DFT results

SrCaNiZn (space group R3m), (11-20) surface, 4.2 Å film / DFT-r2SCAN / average DOS within approximately ±0.2 eV of the Fermi level 0.423 states/eV per atom
NbPd<sub>2</sub>Pt<sub>4</sub>(100) slab (space group #12), 8.7 Å thin film / DFT-HSE06 / average DOS within approximately ±0.2 eV of the Fermi level 0.514 states/eV per atom
Mg2NiBr6 (space group C2/m), sheet, 2 layers / HSE06+D3 / calculated energy band gap 3.59 eV
La2CuSi2 (space group C2/m), (010) surface, 6.3 Å film / HISS / average DOS within approximately ±0.2 eV of the Fermi level 0.471 states/eV per atom